First-principles data

Sc10Sb5As3Se2 (Pm) by DFT-PBEsol → volume per atom 22.1 Å³ per atom
TiCo2Al3 (#123), (110) surface plane, 4.0 Å thick by DFT-r2SCAN (remark: doubtful) → electron spin polarization in an energy window around EF -18.97 %
hafnium nitride (HfN) (#194), O incorporated on the N sublattice, 1/16 substitution by SG4 → electronic density of states near the Fermi level (within about 0.4 eV) 0.205 states/eV per atom
Co2ZnSi, (110) surface slab, ~11 Å thick, indexed on the ordered crystal's axes, outermost Co replaced by Ir by DFT-HSE06 → electronic density of states near the Fermi level (within about 0.2 eV) 0.303 states/eV per atom
FrInO2 (#122) by DFT-PBEsol → static εr 13.5
MgRu2Sn2 (P4/mbm), neutral Sn interstitial, 30-atom cell by v2-sregTM → electronic density of states near the Fermi level (within about 0.4 eV) 0.455 states/eV per atom
MoPt5Cu4 (#123), (101) surface plane, 8.2 Å thick by DFT-r2SCAN → work function φ 4.93 eV
Ru5Co3 (#156), (11-20) surface plane, 4.0 Å thick by DFT-HSE06 → calculated E_gap 0.00 eV